Computed values

monoclinic SnPtS₄ (P2/m) was studied in GGA-PBE (remark: doubtful: it includes the strain energy of another functional's geometry), where its formation energy equals -0.37 eV atom⁻¹.
The (101̄0) surface plane of trigonal Sc₂AlN₃ (P3̄m1) (film thickness 13.4 Å) was studied in HSEsol, where its E_vac − E_CBM equals 2.74 eV.